Calculated properties

Ag2NiRhF8 [P2/m, monoclinic] / r2SCAN+U / volume: 13.8 Å³/atom
CsLiPu2F8 [P2/m, monoclinic] / r2SCAN / hole mass (along b): 12 m_e / hole mass (along c): 27 m_e
Y2Ru2Zn2C [C2/m, monoclinic] / r2SCAN / unscreened plasma energy of free electrons: 3.70 eV / least unscreened plasma energy over polarisations: 2.80 eV / lowest plasmon: 14.42 eV / sunlight absorbed by an opaque piece: 43 % / daylight through a 10 nm film: 22 % / width of hyperbolic range: 0.00 eV
Sr7CaRh2O12 [R32, rhombohedral] / r2SCAN / other spins edge below the valence band top: 0.17 eV / other spins edge above the conduction band bottom: 2.29 eV